HSE06 predicts that Ni2AlSi (Fm-3m) has a min. optical phonon freq. at Γ (imag. as negative) of 153.3 cm-1. r²SCAN predicts that hexagonal YSi2 (+3.6% uniaxial strain along [1-100], other dimensions held) has a min. optical phonon freq. at Γ (imag. as negative) of 141.7 cm-1. HSE06 gives BiMoN3 (#63) a min. optical phonon freq. at Γ (imag. as negative) of -36.80 cm-1. r²SCAN predicts that KBrF6 (#148) (on the lattice of KClF6) has a min. optical phonon freq. at Γ (imag. as negative) of 85.46 cm-1, a direction-averaged optical dielectric constant of 2.501, an orientationally averaged refractive index in the long-wavelength limit of 1.582 and a refractive index difference ne − no of 0.036. HSE06+D3 predicts that HfZrS4 (#10) has a min. optical phonon freq. at Γ (imag. as negative) of 14.79 cm-1. PBEsol gives Y3NiLi2Al3 (#189) a min. optical phonon freq. at Γ (imag. as negative) of 109.0 cm-1. r²SCAN gives AlBAs2 (#160) (-3% uniaxial strain along [1-100], other dimensions held) a min. optical phonon freq. at Γ (imag. as negative) of 92.48 cm-1. r²SCAN gives LaGaIn2O6 (R-3) a min. optical phonon freq. at Γ (imag. as negative) of 101.3 cm-1, a direction-averaged optical dielectric constant of 3.869, an orientationally averaged refractive index in the long-wavelength limit of 1.967 and a refractive index difference ne − no of -0.044.